## acetic acid adsorbed on α-quartz SiO2(0001) with 9.7 geminal silanols per nm², coverage 0.70 per nm², intact
rev-vdW-DF2//r2SCAN+rVV10 results
remark: the same calculation in r2SCAN+rVV10 missed its lab check
E_ads (negative for stable adsorption): -0.64 eV